DFT results

formula & symmetry & functional & result \\
\hline
YFeAl11 & C2/m & r2SCAN & elastic stiffness constant C$_{11}$ 166 GPa; elastic stiffness constant C$_{12}$ 50.3 GPa; elastic stiffness constant C$_{13}$ 60.9 GPa; elastic stiffness constant C$_{22}$ 170 GPa; elastic stiffness constant C$_{23}$ 70.9 GPa; elastic stiffness constant C$_{33}$ 120 GPa \\
K$_{2}$CaYbBi$_{2}$ & P-4m2, no. 115 & r²SCAN+rVV10 & elastic stiffness constant C$_{11}$ 37.9 GPa; elastic stiffness constant C$_{12}$ 4.5 GPa; elastic stiffness constant C$_{13}$ 13.7 GPa; elastic stiffness constant C$_{33}$ 32.9 GPa; elastic stiffness constant C$_{44}$ 6.7 GPa; elastic stiffness constant C$_{66}$ 14.1 GPa \\